Computed values

wz-Al0.67Sc0.33N:Mg,Hf with 2.08% Mg and 2.08% Hf as percentages of all cation sites, 0 GPa, one Al30Sc16HfMgN48 quasirandom supercell, spatially uniform +P to −P switching through P6_3/mmc
functional: r2SCAN+rVV10
remark: not checked against measurements
polarization reversal barrier: 68.7 meV per formula unit
energy of the polarization-reversed state with respect to the starting state, for a fixed dopant arrangement: 4.6 meV per formula unit
half the switched polarization along c: 107.0 μC cm⁻²

Mo-substituted NbSi2(10-12) (Si-terminated, one Si → Mo, site depth 4.1 Å)
functional: rev-vdW-DF2
height h of Mo above the top atoms of the bare surface: -3.93 Å
deviation of the molybdenum atom from the regular lattice position: 0.25 Å
nearest Mo–Si separation: 2.59 Å
nearest Mo–Nb separation: 2.60 Å
Mo Bader charge: 0.03 e
Δr_max (host atoms): 0.22 Å

clean Ru(0001), Cl atom (in Cl3W; bonded to W, and to Ru of the surface) of the adsorbed product of the step WCl4* → WCl3* + Cl* (earlier: WCl5 dissociates at its bond to Cl), coverage 0.99 × 10¹⁴ cm⁻²
functional: PBEsol ΔSCF on r2SCAN+rVV10 geometries
remark: not checked against measurements; the product may have lower forms
Cl 2p3/2 binding energy shift relative to Cl bonded to H in gas-phase HCl (work function of the adsorbate-free surface added): -3.19 eV

perovskite-phase SrHfO3 with 2 tantalum substituted for hafnium and 1 strontium vacancy for every 8 formula units, stress-free P1 structure, lowest-energy arrangement identified
functional: DFT (LDA)
remark: not checked against measurements
calculated band gap: 3.61 eV

Si DB with three Si nearest neighbours near the interface of Si(001)/SiO2/HfO2:Al, distance from interface 4 0.7 Å, within Si, underside (001) face adjoining SiO2
functional: DFT (r2SCAN)
remark: one site in one model; shallow levels aren't counted
stable defect charge at E_F − E_V = 0, with E_V that of Si: 0.00 e
most stable charge state for a Fermi level at the Si conduction-band edge: -1 e

amorphous TiO2 with 4.1 OH per nm², carrying the product of O-H* + MoF6 → O-MoF5* + HF (with that O pulled off the surface in the product's settled form), reaction MoOF5* + H2 → MoHOF4* + HF, supercell area 1.46 nm², p_gas = 10 Pa
functional: transition-state theory on rev-vdW-DF2//r2SCAN+rVV10
remark: not checked against measurements; one patch of a glass that a learned potential made; the adsorbed and transition states count from slightly different forms of the surface; the precursor's own reaction is doubtful; the reference surface relaxed to a lower form; the surface rearranged as it relaxed
lg(r_net / s⁻¹) per site, competing pathways excluded, T = 150 °C: -15.7
lg(r_net / s⁻¹) per site, competing pathways excluded, T = 250 °C: -12.2
lg(r_net / s⁻¹) per site, competing pathways excluded, T = 350 °C: -9.8
lg(r_net / s⁻¹) per site, competing pathways excluded, T = 450 °C: -8.0

amorphous Si3N4 with 4.3 NH2 and 4.3 NH per nm², reaction N-H* + AsH3 → N-AsH2* + H2, 1.16 nm² cell
functional: r2SCAN+rVV10
remark: this method missed its lab check on barriers; its edge-sharing tetrahedra may be unusually reactive; one patch of a glass that a learned potential made; the saddle covers only part of the step; the slab has a lower form
reaction barrier from the adsorbed state: 2.36 eV
transition-state energy relative to the separated reactants: 1.96 eV

amorphous In-Ga-Zn oxide (In:Ga:Zn = 4:1:1), O atom (bonded to 3 In and 1 Zn; 2.78 Å from the defect) at an O vacancy (charge 0; the missing O was bonded to 3 In and 1 Zn; nearest metals In at 1.9 Å, In at 2.0 Å, In at 2.4 Å, Zn at 2.7 Å and Ga at 3.6 Å)
functional: DFT (r2SCAN)
remark: not checked against measurements; a learned potential made the glass; it may ionize in a larger cell; with the core hole its sign may differ
O 1s binding energy shift in the initial-state approximation, relative to the O mean in the pristine film: 0.07 eV
initial-state O 1s core-level binding energy shift relative to the same atom in the defect-free structure: 0.27 eV

SiClN(CH3)2 adsorbed at the (011) face of IrSi with Si termination (axis convention b < a < c)
functional: optB88-vdW//rev-vdW-DF2
remark: the same calculation in rev-vdW-DF2 missed its lab check
formation energy against CH4(g), NH3(g), SiH4(g), HCl(g) and H2(g): -1.83 eV

thermal ALD of Ni2Si on Ni-terminated δ-Ni2Si(100) (axes b < a < c) from Ni(dmap)2, then SiH3CH3, doses: 10 Pa for 2 s then 100 Pa for 10 s, with 5 s purges, dmap: 1-dimethylamino-2-propoxide
functional: a mean-field microkinetic model on optB88-vdW//rev-vdW-DF2 (worse than guessing on published processes)
remark: this model missed its lab check; growth from the precursor alone may be false; the model has no sink for the precursor's carbon, so any that stays limits growth; saturation is unsure, as dense layers rebuild the surface; no growth of Ni2Si, with solid C favoured; that may be false, as this functional puts deposition too far uphill
net Ni growth per cycle at 300 °C: 0.00 atoms/nm²
net Si growth per cycle at 300 °C: 0.00 atoms/nm²
net Ni growth per cycle at 400 °C: 0.00 atoms/nm²
net Si growth per cycle at 400 °C: 0.00 atoms/nm²

gas-phase reaction TiF4(thf) → TiF4 + THF, thf: tetrahydrofuran
functional: a collision-limit estimate on ωB97M(2)//PBE0-D3(BJ)
remark: not checked against measurements
log10 k_∞ (s⁻¹), upper bound, 200 °C: 10.1
log10 k_∞ (s⁻¹), upper bound, 300 °C: 11.5
log10 k_∞ (s⁻¹), upper bound, 400 °C: 12.4

tetragonal strontium titanium oxide, Sr vacancy neighboring H in an interstitial position (V_Sr–H_i), charge 0, spin 1/2, about C1 symmetry, nucleus: O with 2 Ti at 1.90 to 2.06 Å and 2 Sr at 2.56 to 2.72 Å, 2.66 Å from the atom with the most spin
functional: hybrid DFT (HSE06)
remark: this charge is never the stable one; some of the distortion may be the host's own
¹⁷O A-tensor eigenvalue of smallest magnitude: 1.25 MHz
¹⁷O HFC principal value A_ii (second largest in magnitude): 1.44 MHz
¹⁷O HFC principal value A_ii (greatest in magnitude): -33.5 MHz
core-polarization contribution to the ¹⁷O isotropic hyperfine coupling constant: 10.0 MHz

amorphous InGaZnO4, O atom (neighbours Zn at 1.85 Å (which has 4 O), Zn at 1.98 Å (4 O), Zn at 2.00 Å (4 O), In at 2.26 Å (6 O); 2.45 Å from the defect) at interstitial H (charge 0; as H on metal; nearest metals Zn at 1.8 Å, Zn at 2.4 Å, Ga at 2.4 Å, In at 2.5 Å and In at 2.9 Å)
functional: DFT (r2SCAN)
remark: a learned potential made the glass; this form is never the stable one in HSE06
integrated s spin density within the atom's PAW sphere: 0.003 electrons
p-electron spin moment of the atom within its PAW sphere: 0.082 electrons

Mo(CH3C(CH2)(CH3)N)((CH3)3CN) adsorbed on Mo(110)
functional: optB88-vdW//rev-vdW-DF2
remark: the same calculation in rev-vdW-DF2 missed its lab check; a ligand is bound by another atom than usual
formation energy relative to Mo(s), CH4(g), NH3(g) and H2(g): 2.78 eV

diamond cubic silicon, Mn on a lattice site (Mn_Si), charge +1, spin 1, about Td symmetry, nucleus: Mn with 4 Si at 2.48 to 2.49 Å, part of the defect and with the most spin
functional: hybrid DFT (HSE06)
remark: transition-metal guests' couplings missed their lab check; may be spin-contaminated; the orbital term is left out, and may be large
⁵⁵Mn A-tensor principal component (smallest in magnitude): -44.3 MHz
manganese-55 hyperfine tensor eigenvalue with the second-largest absolute value: -44.3 MHz
⁵⁵Mn principal hyperfine coupling constant (largest in magnitude): -44.3 MHz
⁵⁵Mn A_iso (core-polarisation contribution): -504 MHz

the Si vacancy on Si-terminated I4/mmm Pt2Si(001), ideal cut, lowest-energy termination
functional: RPBE
remark: the same calculation in r2SCAN missed its lab check on pure metals' adatoms; this ideal face wouldn't be stable in equilibrium
migration barrier: 1.27 eV

the reaction CH3CHCH2* → CH3CCH2* + H* on Cu(111)
functional: harmonic transition-state theory on RPBE//rev-vdW-DF2
log10 of the reverse rate constant in s⁻¹ at 300 °C, per site at unit coverages: 9.6
log10 of the reactive sticking coefficient at 300 °C: -18.2

Ruddlesden-Popper Sr3Ti2O7 with 2 La for Sr and 2 Sc for Ti in 2 formula units, lowest arrangement found, stress-free, space group P-1, the ideal Ruddlesden-Popper cell's axes a ≤ b
functional: PBEsol on r2SCAN+rVV10 geometries
remark: not checked against measurements
mean O Born charge Z* parallel to a: -2.79 e
avg. O Born effective charge (BEC, bb component): -2.80 e
mean O Born charge Z* parallel to the c axis: -2.77 e

AlBr2I/Al3Ti(110) (Al-terminated)
functional: detailed balance with unit sticking on rev-vdW-DF2
remark: this method missed its lab check on binding energies
log10 k_des(200 °C) in s⁻¹: -6.1
log10 k_des(300 °C) in s⁻¹: -2.1
log10 k_des(400 °C) in s⁻¹: 0.7

reaction 2 Rh(C2H4)2Cp(g) + 9 AlH3(N(CH3)3)(g) → Rh2Al9(s) + 2 CpH(g) + 9 N(CH3)3(g) + 4 C2H4(g) + 25/2 H2(g)
functional: ωB97M(2) with measured sublimation enthalpies and rev-vdW-DF2's formation energy of the solid
remark: the same calculation in ωB97M-V missed its lab check
enthalpy of reaction at 298 K: -3.02 eV

bare TiN(100) surface, reaction Ru(tmm)(CO)3 → Ru(tmm)(CO)2* + CO* (Ru(tmm)(CO)3 = tricarbonyl(trimethylenemethane)ruthenium) at a full inhibitor layer of benzenethiol (bound by PhSH → C6H5S* + ½ H2; 2.8 per nm²), simulation cell cross-section 1.78 nm²
functional: optB88-vdW//r2SCAN+rVV10
remark: not checked against measurements; a higher saddle may lie on the way; from a constrained structure, not a true saddle; its electronic state is in doubt; other bonds change too
reaction barrier from the adsorbed state: 1.21 eV

otherwise clean Si(001)-2×1, with its top layer of Ge, reaction Cl* + H* → HCl(g) (recombinative desorption) at neighbouring atoms of two dimers in one row (Ge-Cl and Ge-H), 2.36 nm² cell
functional: transition-state theory on rev-vdW-DF2//r2SCAN+rVV10
remark: r2SCAN+rVV10 missed its lab check on barriers; the products lie above the transition state
log10(k/s⁻¹) at 400 °C: 4.8
log10(k/s⁻¹) at 600 °C: 6.7
log10(k/s⁻¹) at 800 °C: 7.8
log10(k/s⁻¹) at 1000 °C: 8.6

TiSi (space group Pnma), Si on Ti's site
functional: PBEsol + dilute-defect thermodynamics
remark: not checked against measurements
effective defect formation energy in the stoichiometric compound at low temperature: 3.34 eV

a-In–Ga–Zn–O with cation ratio In:Ga:Zn = 5:1:3, In atom (neighbours O at 2.10, 2.10, 2.13, 2.22 and 2.23 Å; H at 2.02 Å; nearest metal Zn at 3.26 Å; 2.02 Å from the defect) at interstitial H (charge -1; as H on metal; nearest metals In at 2.0 Å, In at 2.0 Å, Zn at 2.4 Å, Zn at 2.8 Å and In at 3.6 Å)
functional: HSE06 on r2SCAN geometries
remark: such values missed their lab check, which had only other elements; a learned potential made the glass; usually not the lowest form at this charge
¹¹⁵In NMR quadrupolar coupling parameter C_Q: 122 MHz
electric field gradient asymmetry parameter: 0.74